Calculated properties

Crystal, Symmetry, Method, Theoretical band gap Eg [eV]
AlBNP, "P3m1, #156", HSE06, 2.13